Calculated properties

monoclinic TaNi4Ga in C2/m | MACE-MPA-0 (machine-learned potential) | bulk modulus 179 GPa
Y3Pt2Si3 in Cmcm | MACE-MPA-0 (machine-learned potential) | bulk modulus 100 GPa
rhombohedral SrIn2SnO6 in R-3 | MACE-MPA-0 (machine-learned potential) | bulk modulus 86 GPa
rhombohedral CsZnCdBO3Cl2 in R3 | SevenNet-l3i5 (machine-learned potential) | bulk modulus 24 GPa
tetragonal VW3Pd2 in P4mm | PET-OMat-S (machine-learned potential) | bulk modulus 227 GPa
rhombohedral RhPd4 in R-3m | PET-OMat-S (machine-learned potential) | bulk modulus 168 GPa
trigonal Zn2SiO4 in P-3m1 | PBEsol | bulk modulus 139 GPa
monoclinic InGaAlB2Sb5 in Cm | PET-MAD-S 1.6 (machine-learned potential) | bulk modulus 63 GPa
tetragonal Ru3CoNiAl5 in P4mm | PBEsol | bulk modulus 201 GPa
trigonal AlSeCl in P3m1 | PET-MAD-S 1.6+D3(BJ) (machine-learned potential) | bulk modulus 27 GPa
monoclinic InGaAlP3 in Cc | PET-OMat-S+D3(BJ) (machine-learned potential) | bulk modulus 77 GPa
hexagonal Mn5Co in P-62m | PET-OMat-S (machine-learned potential) | bulk modulus 194 GPa
tetragonal SrNi4Ga2 in I4/mcm | PBEsol | bulk modulus 121 GPa
tetragonal Ni2ZnAl2 in P4/mbm | HSE12s | bulk modulus 141 GPa
monoclinic Sn6AsTe3S2 in C2/m | PBEsol | bulk modulus 55 GPa
MgRh6SiAs3 in P-6m2 | PET-OMAD-S (machine-learned potential) | bulk modulus 189 GPa
triclinic Ca3MgNb2N6 in P1 | PBEsol | bulk modulus 112 GPa
rhombohedral Ga2ScAlO6 in R3 | PBEsol | bulk modulus 211 GPa
CoPt2Al4 in R-3m | PET-OMat-S (machine-learned potential) | bulk modulus 151 GPa
hexagonal Zr2TiN in P6_3/mmc | PET-OMat-S (machine-learned potential) | bulk modulus 120 GPa
tetragonal KAgSe in P4/nmm | PET-MAD-S 1.6 (machine-learned potential) | bulk modulus 29 GPa
cubic Y2PdGa in Fm-3m | MACE-MPA-0 (machine-learned potential) | bulk modulus 75 GPa
cubic ZrAgZn2 in Fm-3m | PET-OMat-S (machine-learned potential) | bulk modulus 102 GPa
monoclinic VSCl in C2/m | rVV10 | bulk modulus 40 GPa
orthorhombic Sc4PS2 in Cmcm | MACE-MPA-0 (machine-learned potential) | bulk modulus 102 GPa
BaRuAs in P4/nmm | PBEsol | bulk modulus 31 GPa
hexagonal GdNiGa in P-62m | SevenNet-0 (machine-learned potential) | bulk modulus 92 GPa
orthorhombic Rb3AuBr2 in Immm | r²SCAN | bulk modulus 13 GPa
orthorhombic Fe2Pd6Cu in Fmmm | EAM (force field) | bulk modulus 178 GPa
tetragonal LaCuAlSi2 in I-4m2 | PET-OMat-S (machine-learned potential) | bulk modulus 94 GPa
ZnCdSn2O6 in R3 | PBEsol | bulk modulus 174 GPa
monoclinic Y2Ag2Mg3 in C2/m | PBEsol | bulk modulus 58 GPa